Calculations on interstitial Ti in TiSn3O8 (Immm) with r2SCAN with HSE06 band edges (remark: further charges may be stable) yield an emission width at 300 K (hole capture at charge +3) of 0.72 eV.
Calculations on V(O) in barium titanium oxide (C2221) (4b (0, 0.52, 0.25)) with r2SCAN with HSE06 band edges (remark: further charges may be stable) yield a transition level above valence band (+2/+1) of 3.59 eV, a transition level below conduction band (+2/+1) of 0.01 eV, a transition level above valence band (+1/0) of 3.60 eV and a transition level below conduction band (+1/0) of 0.00 eV.
Calculations on V(N) in Sr5Ge2N6 (C2/c) (Wyckoff position 8f (0.22, 0.07, 0.44), chemical potentials set by the host's decomposition products) with r2SCAN with HSE06 band edges yield a formation energy with Fermi level in mid gap of 0.33 eV.
Calculations on the Al(Ge)–V(O) pair in tetragonal germanium oxide with HSE yield a binding energy (positive if they attract) (Al_Ge(-1) + v_O(+2) → Al_Ge–v_O(+1)) of 0.88 eV and a binding energy (positive if they attract) (Al_Ge(-1) + v_O(0) → Al_Ge–v_O(-1)) of 0.24 eV.
Calculations on a hole trapped by its own lattice distortion in Cu2AlBSe4 (I-4) with r²SCAN (remark: no self-trapped carrier was found) yield a trapping energy of 0.00 eV.
With r2SCAN with HSE06 band edges, we obtain for Eu(Ga) in wurtzite gallium(III) nitride (P63mc) (remark: further charges may be stable) a unpaired electrons (charge 0) of 6 and a unpaired electrons (charge -1) of 7.
Calculations on V(Pd)× in LaPd2Ga2 (P4/nmm) (under Pd-rich growth conditions, 2a site at x = 0.75, y = 0.25, z = 0) with r²SCAN yield a unrelaxed formation energy of 1.68 eV and a change of net moment of 0.0 μB.
Calculations on a (11-20)-oriented surface of Cu3TaTe3Se (R3m) (Te-terminated, with half a layer of Cu and CuTaTeSe beneath, from the bulk band edges) with HSE yield an electron affinity of 3.04 eV.